Simulation summary

Crystal, Symmetry, Case, Theory, Result
tetragonal As1 P3 Sb4 Y8, I4/mmm, -, GGA-PBEsol, V/N 25.6 Å^3/atom
trigonal Co6 Ni1 Ta2 V2, P3m1, "under biaxial strain of -4.5% in the (0001) plane, other dimensions fixed", GGA-PBEsol, average DOS within approximately ±0.4 eV of the Fermi level 0.773 states/eV per atom; strain-induced change in total energy 102.1 meV/atom; average in-plane stress (tensile positive) -33.51 GPa